Calculated properties

Calculations on orthorhombic-I HfO2 (Pbca) with DFT-PBEsol yield an energy difference ΔE with respect to the P21/c phase of 8.97 meV atom⁻¹.